Q: What does DFT-HSE06 give for the Al_{Zr}–N_{O} pair in ordered Hf0.5Zr0.5O2 (space group Pc, No. 7) (polar orthorhombic phase, Hf and Zr in alternate (001) planes, charge +1, spin 1/2, on the O site with 1 Hf and 2 Zr at a mean 2.11 Å, about C1 symmetry, nucleus: Zr with 7 O at 2.09 to 2.31 Å, 3.13 Å from the atom with the most spin)?
A: The ⁹¹Zr nuclear quadrupole coupling constant (NQCC) is 23.6 MHz, the EFG asymmetry (V_xx − V_yy)/V_zz is 0.31, the integrated spin magnetization in the atom's Voronoi volume is 0.008 electrons, the l = 0 projected spin population in the atom's PAW sphere is 0.002 electrons, the p-orbital spin population in the atom's PAW sphere is 0.001 electrons and the N_d↑ − N_d↓ in the atom's PAW sphere is 0.005 electrons.

Task: estimate the DD-PBE0 on HSE06 geometries result for the Cl_{O}–O_{i} pair in baddeleyite (ZrO2) (charge -2, spin 1/2, on the O site with 3 Zr at a mean 2.09 Å, about C1 symmetry, nucleus: Zr with 7 O at 2.05 to 2.28 Å, 5.63 Å from the atom with the most spin) (remark: not checked against measurements).
Answer: ⁹¹Zr nuclear quadrupole coupling constant (NQCC) -24.3 MHz

Task: estimate the r2SCAN on HSE06 geometries result for the N_{O}–P_{Si} pair in zircon (ZrSiO4) (charge -1, spin 1/2, about C1 symmetry, nucleus: Zr with 8 O at 2.20 to 2.32 Å, with the most spin) (remark: not checked against measurements; this charge is never the stable one).
Answer: ⁹¹Zr nuclear quadrupole coupling constant (NQCC) -45.5 MHz